Calculated properties

Within r²SCAN+rVV10, the reaction Al-O + HCl → Al-Cl + H-O of one molecule with one Al-O bond in amorphous Al2O3 network (in the absence of the molecule, at one typical unreacted 1.77 Å bond, where the Al to be attacked has 5 O ligands and the leaving O binds 3 Al at 130° and 134° to that bond) (remark: a learned potential made the glass) is found to have an atoms-in-molecules (AIM) charge on the Al undergoing attack of 2.51 e and a net atomic charge of the leaving O from Bader analysis of -1.66 e.